Computed values

Q: What does HSE06@PBE give for Na2O5Si2 (space group Ccc2) (+0.5% biaxial strain in the (001) plane)?
A: The theoretical energy band gap is 6.3 eV.

Task: estimate the WC result for HfN6W2Zr3 (space group P-3m1).
Answer: DOS near E_F (about ±0.4 eV) 0.391 states/eV per atom

Task: estimate the DFT-PBE result for Cd4Mg3Te8Zn (space group I-4m2).
Answer: theoretical E_g (direct) 1.292 eV

Q: What does DFT-PBEsol give for Mn2O6Te (space group P42/mnm)?
A: The atomic volume is 11 Å^3/atom.

Task: estimate the PET-OMAD-S (machine-learned potential) result for CuFeNi4S8 (space group F-43m) (+1% uniaxial strain along [111]).
Answer: atomic volume 14 Å^3/atom

Task: estimate the MACE-MPA-0 (machine-learned potential) result for HfMnO6Sr2 (space group P4/mmm) (remark: not the ground state).
Answer: K_0 149 GPa

Q: What does DFT-PBE give for HfNbO6Sr2 (space group P4/mmm)?
A: The ρ_calc is 6.534 g/cm3, the average nearest-neighbor distance is 2.209 angstrom, the unit cell dimension a is 5.800 angstrom, the c-axis length is 4.099 angstrom and the avg. NN distance at the Nb site (6 neighbors) is 2.035 angstrom.

Q: What does revPBE give for CHf (space group P63mc) (-1.5% biaxial strain in the (0001) plane)?
A: The E_strained − E_unstrained is 3.538 meV atom⁻¹ and the mean in-plane normal stress in the tension-positive convention is -2.422 GPa.